Calculated properties

When a slab model of the (100) surface of Mn₂Hg₅ (approximately 10 Å thick) is calculated with r2SCAN (remark: doubtful), the workfunction is 4.1 eV.
We ran rev-vdW-DF2 on a (101) slab of LaCr₂P₂ (I4/mmm) (10.7 Å thick film) (remark: doubtful) and found that its net magnetic moment μ is 0.3 μB per atom.
When Ba₈CuGa₂ (C2/m) is calculated with r2SCAN+SOC, the average DOS within approximately ±0.4 eV of the Fermi level is 0.952 states/eV per atom.
We ran PBEsol on Pd₆NiIn₅ (Immm) and found that its bulk elastic modulus is 140 GPa.
We ran r2SCAN on MgPb4Se5 (C2/m) and found that its volume is 28 Å³ per atom.
We ran LDA on CaAuIn (Pnma) and found that its average DOS within approximately ±0.4 eV of the Fermi level is 0.469 states/eV per atom.
We ran r2SCAN+D3(BJ)-ATM on ScAlN₂ (P4mm) and found that its calculated max. energy gap near E_F is 0.649 eV and its calculated highest occupied to lowest unoccupied eigenvalue gap is 0.649 eV.
We ran r2SCAN on a slab model of the (100) surface of Fe₅Pt₅Pd₂ (with a thickness of about 12 Å, orientation given in the ordered crystal's own axes) and found that its workfunction is 4.7 eV.